Computed values

At the r²SCAN level, KPd$_2$O$_3$ (R-3m, #166) shows a DOS effective mass m$_d$* of the conduction band of 13 m_e, a N$_c$ at room temperature of 1.1e+21 cm⁻³, an energy separation to the next conduction band of 0.00 eV, a hole mass of 2.4 m_e, a hole DOS effective mass of 7.2 m_e and an effective density of states in the valence band at room temperature of 4.9e+20 cm⁻³. According to r²SCAN, Ruddlesden–Popper LiLaTiO$_4$ has a DOS effective mass m$_d$* of the conduction band of 2.5 m_e, a N$_c$ at room temperature of 1e+20 cm⁻³, an energy separation to the next conduction band of 0.00 eV, a hole mass of 5.7 m_e, a hole DOS effective mass of 12 m_e and an effective density of states in the valence band at room temperature of 1.1e+21 cm⁻³. According to r2SCAN+rVV10, C$_5$H$_8$N$_4$O$_3$ (P2$_1$, #4) has a DOS effective mass m$_d$* of the conduction band of 7.0 m_e, a N$_c$ at room temperature of 4.7e+20 cm⁻³, an energy separation to the next conduction band of 0.00 eV, a hole mass of 7.4 m_e, a hole DOS effective mass of 7.5 m_e and an effective density of states in the valence band at room temperature of 5.1e+20 cm⁻³. At the r2SCAN+rVV10 level, In$_3$AlSb$_4$ (P-43m, #215) shows a DOS effective mass m$_d$* of the conduction band of 0.042 m_e, a N$_c$ at room temperature of 2.1e+17 cm⁻³, an energy separation to the next conduction band of 0.66 eV, a hole mass of 0.37 m_e, a hole DOS effective mass of 1.3 m_e and an effective density of states in the valence band at room temperature of 3.8e+19 cm⁻³.